DFT results

interstitial O near the interface of amorphous HfO2 on amorphous InGaZn4O7, 2.8 Å into the amorphous InGaZn4O7 from interface 1, bonded to 1 In + 1 O + 1 Zn at charge +1, bonded to 1 Ga + 3 Zn at charge -2 by DFT (r2SCAN) (remark: one site in one model; shallow levels aren't counted; its depth differs with its charge) => preferred charge state for a Fermi level at the valence band top of amorphous InGaZn$_4$O$_7$ 1 e, most stable charge state when E$_F$ lies at the CBM of a-InGaZn$_4$O$_7$ -2 e